baddeleyite-type HfO₂, substitutional yttrium impurity at the hafnium site neighboring a substitutional silicon impurity at the hafnium site, charge state -1 / r2SCAN meta-GGA (remark: such values missed their lab check) / O 1s initial-state CLS (binding-energy scale, perfect-crystal reference) of one atom at a distance of 4.3 Å from the defect centre -0.31 eV
monoclinic ZrO₂ in P2₁/c, substitutional yttrium impurity at the zirconium site neighboring a substitutional tantalum impurity at the zirconium site, charge state 0 / r2SCAN meta-GGA (remark: such values missed their lab check) / oxygen 1s initial-state core-level shift (CLS) in binding energy with respect to the pristine crystal, for the one atom with the lower value among 2 inequivalent types 3.0 Å from the center of the defect -0.13 eV / O 1s BE(defective) − BE(pristine), initial state only, single atom, higher-valued of 2 kinds of site at 3.0 Å from the defect centre 0.23 eV / O 1s initial-state CLS (binding-energy scale, perfect-crystal reference) of one atom at a distance of 3.4 Å from the defect centre -0.28 eV / oxygen 1s initial-state core-level shift (CLS) in binding energy with respect to the pristine crystal, for the one atom with the lower value among 2 inequivalent types 3.8 Å from the center of the defect -0.23 eV / O 1s BE(defective) − BE(pristine), initial state only, single atom, higher-valued of 2 kinds of site at 3.8 Å from the defect centre 0.17 eV / O 1s initial-state CLS (binding-energy scale, perfect-crystal reference) of one atom at a distance of 4.0 Å from the defect centre 0.28 eV
ordered Hf₀.₅Zr₀.₅O₂ in Pc, vacancy on the oxygen sublattice neighboring a substitutional scandium impurity at the hafnium site, polar orthorhombic phase, alternating Hf/Zr (001) layers, charge state -1, O site coordinated by 2 Hf (2.13–2.25 Å) and 2 Zr (2.13–2.26 Å) / r2SCAN meta-GGA (remark: such values missed their lab check) / oxygen 1s initial-state core-level shift (CLS) in binding energy with respect to the pristine crystal, for the one atom with the lower value among 2 inequivalent types 3.2 Å from the center of the defect -0.27 eV / O 1s BE(defective) − BE(pristine), initial state only, single atom, higher-valued of 2 kinds of site at 3.2 Å from the defect centre 0.04 eV / O 1s initial-state CLS (binding-energy scale, perfect-crystal reference) of one atom at a distance of 3.5 Å from the defect centre -0.13 eV / O 1s initial-state CLS (binding-energy scale, perfect-crystal reference) of one atom at a distance of 3.6 Å from the defect centre -0.05 eV / O 1s initial-state CLS (binding-energy scale, perfect-crystal reference) of one atom at a distance of 4.2 Å from the defect centre -0.17 eV